Formula & System & Theory & Remark & Result \\
\hline
gaseous Co(SiCl3)(CO)2 & name: dicarbonyl(trichlorosilyl)cobalt & G0W0@ωB97X-D3(BJ)//ωB97X-D3(BJ) & not checked against measurements; a ground state's spin is unsure & binding energy of occupied level 31 counted down from the HOMO, degenerate levels counted once 17.3 eV; binding energy of occupied level 32 counted down from the HOMO, degenerate levels counted once 20.1 eV; binding energy of occupied level 33 counted down from the HOMO, degenerate levels counted once 24.7 eV; binding energy of occupied level 34 counted down from the HOMO, degenerate levels counted once 25.6 eV; binding energy of occupied level 35 counted down from the HOMO, degenerate levels counted once 36.3 eV \\
gaseous Fe(acac)2 & name: bis(acetylacetonato)iron & G0W0@ωB97X-D3(BJ)//ωB97X-D3(BJ) & not checked against measurements & binding energy of occupied level 31 counted down from the HOMO, degenerate levels counted once 16.3 eV; binding energy of occupied level 32 counted down from the HOMO, degenerate levels counted once 16.6 eV; binding energy of occupied level 33 counted down from the HOMO, degenerate levels counted once 17.5 eV; binding energy of occupied level 34 counted down from the HOMO, degenerate levels counted once 17.8 eV; binding energy of occupied level 35 counted down from the HOMO, degenerate levels counted once 19.2 eV; binding energy of occupied level 36 counted down from the HOMO, degenerate levels counted once 22.5 eV \\
gaseous Rh(acac)(C2H4)2 & name: (acetylacetonato)bis(ethylene)rhodium & G0W0@ωB97X-D3(BJ)//ωB97X-D3(BJ) & not checked against measurements & binding energy of occupied level 31 counted down from the HOMO, degenerate levels counted once 31.2 eV \\
gaseous Fe(dmbd) & name: (2,3-dimethylbutadiene)iron & G0W0@ωB97X-D3(BJ)//ωB97X-D3(BJ) & not checked against measurements & binding energy of occupied level 31 counted down from the HOMO, degenerate levels counted once 25.6 eV \\